Calculated properties

Q: What does RPBE + Boltzmann transport give for δ-Ni2Al3 (remark: the same calculation in r2SCAN missed its lab check)?
A: The phonon-limited resistivity at 673 K (along a) is 12.8 μΩ cm, the phonon-limited resistivity at 673 K (along c) is 18.1 μΩ cm and the phonon-limited resistivity at 673 K (averaged over directions) is 14.2 μΩ cm.

Q: What does r2SCAN meta-GGA give for an In atom (bonded to 5 O; 3.52 Å from the defect) at an O vacancy holding two H (charge +2; as one H on metal and a hydroxyl; the missing O was bonded to 2 Ga and 1 Zn; nearest metals Ga at 1.8 Å, Zn at 2.0 Å, Ga at 2.7 Å, Zn at 3.1 Å and Zn at 3.6 Å) in amorphous InGaZnO4 with a low mass density of 5.24 g cm⁻³ (remark: such values missed their lab check, which had only other elements; a learned potential made the glass)?
A: The quadrupole coupling C_Q of ¹¹⁵In is 162 MHz and the field-gradient asymmetry η is 0.81.

Task: estimate the PBE0-D3(BJ)//ωB97X-D3(BJ) result for electron-attachment-induced CO loss from gas-phase BH(CO) giving BH⁻ (remark: not checked against measurements).
Answer: thermochemical threshold energy at 0 K 2.22 eV

Task: estimate the rev-vdW-DF2 result for cyclo[C(CHCH)CH(O)CHCHCHCH]* → cyclo[C(CHC)CH(O)CHCHCHCH]* + H* on Ru(10-15).
Answer: C-H distance in the transition state (breaking bond) 1.47 Å, magnitude of the transition state's imaginary frequency (rigid slab) 701 cm-1, net Bader charge on the adsorbate in the transition state -1.43 e and zero-point correction to the forward barrier -0.08 eV

Task: estimate the HSE06 (partly with r2SCAN force constants) + T-matrix and Boltzmann transport result for Mn_Al in 2H-aluminum nitride (defect density 1e20 cm-3, -1 charge state, 5 unpaired spins, electron-phonon scattering not included) (remark: the same calculation in r2SCAN missed its lab check on dopants that give free carriers; leaves out scattering by the defect's spin or reorientation).
Answer: mean phonon-defect scattering rate from the mass change alone (2 THz) 0.14 ns⁻¹, mean phonon-defect scattering rate from the mass change alone (3 THz) 0.83 ns⁻¹, mean phonon-defect scattering rate from the mass change alone (4 THz) 3.5 ns⁻¹, mean phonon-defect scattering rate from the mass change alone (6 THz) 51 ns⁻¹, mean phonon-defect scattering rate from the mass change alone (8 THz) 51 ns⁻¹ and mean phonon-defect scattering rate from the mass change alone (12 THz) 40 ns⁻¹

Task: estimate the rev-vdW-DF2 result for Ir(acetylacetonato)3 on (111)-oriented Ir with predeposited Si at an areal density of 15.5 atoms/nm² (1.61 nm² cell, acac: acetylacetonate) (remark: this method missed its lab check on clean surfaces).
Answer: adsorption energy (negative if bound) -0.70 eV

Task: estimate the r2SCAN on r2SCAN+rVV10 geometries result for reacted MeCHO (turned into C2H6NO (with NH2 from the slab, on Si)) on Si3N4(0001) (β phase, NH2: 6.0 nm⁻², NH: 6.0 nm⁻²) (θ = 0.67 nm⁻²) (remark: other products may be lower).
Answer: shift of the vacuum level by the adsorbate (relative to the adsorbate-free surface) 0.22 eV

Task: estimate the HSE06 ΔSCF on r2SCAN+rVV10 geometries result for a surface O atom (bonded to Si, and to B of the adsorbate; 0.8 Å below the adsorbate-free surface's top heavy atom; one of 2 alike) beside the adsorbed product of the step O-H* + O-BCl2* → (O)2BCl* + HCl (earlier: BCl3 binds at O-H and loses Cl as HCl) on amorphous SiO2 with 4.1 OH per nm² (coverage 0.69 per nm²) (remark: its lab check passed, but had no case like this; one small patch, and a learned potential made the glass; the surface is metastable, as it has a lower form; the product may have lower forms).
Answer: core-level O 1s binding energy (from the vacuum level of the adsorbate-free surface, calibrated to one measured line) 538.42 eV and core-level O 1s binding-energy shift (relative to the substrate's own line) 0.25 eV